Calculated properties

crystal & system & method & result \\
\hline
H-passivated Si(100)-2×1 (one H on every dimer atom) after H-to-Br exchange at an areal density of 3.4 nm⁻² & recoil ejection of SiBr from the surface, COM kick to SiBr along the outward normal, E_recoil = 19.03 eV, 3 Si-Si bonds to slab, group's Si at depth 2.07 Å from topmost atom, A_cell = 1.18 nm², T = 0 K, one run & r²SCAN molecular dynamics & largest displacement in the slab (as the SiBr comes clear) 0.96 Å \\
molybdenum (100) (clean starting surface, added fluorine coverage 7.6 nm⁻²) & recoil ejection of MoF from the surface, outward-normal kick to the whole MoF group incl. shared ligands, 9 Mo-Mo, 1 Mo-F and 1 F-Mo bonds to the surface, Mo 1.52 Å below the highest atom, 0.79 nm² cell, 0 K, single trajectory at 8.575 eV recoil & r²SCAN molecular dynamics & largest displacement in the slab (as the MoF comes clear) 0.58 Å \\